The (102) face of CdBeTe<sub>2</sub> [I-42d] was studied in the study of adsorption in HSE06+D4 (starting from r²SCAN's structures), where its hydrogen adsorption energy E<sub>ads</sub> at the HSE06-D4 level equals 1.39 eV. SiNCl [Pca21] was studied in G₀W₀@r²SCAN, where its offset of the lowest direct bandgap above the fundamental bandgap in one-shot GW before excitonic corrections equals 0.00 eV.